MoCrC2 (P-3m1), V substituting for Cr (site 1 of 2), 1 in 8 by r2SCAN+rVV10 => substitution energy -0.9 eV